Q: What does r2SCAN meta-GGA give for RhSr$_{2}$C$_{2}$ (P-3m1, No. 164)?
A: The formation energy per atom is -0.29 eV atom⁻¹.

Task: estimate the r2SCAN meta-GGA result for Ru$_{2}$TaMg (Fm-3m, No. 225).
Answer: NN Mg–Ru separation 2.69 Å and NN Ta–Ru separation 2.69 Å

Task: estimate the r2SCAN meta-GGA result for Fe2Se3 (C2/m).
Answer: average Bader volume of Fe 11.0 Å^3 and average Bader volume of Se 25.6 Å^3

Q: What does r2SCAN meta-GGA give for Pt7SnSi2 (I4/mmm)?
A: The electronic DOS at the Fermi energy is 0.33 per eV per atom.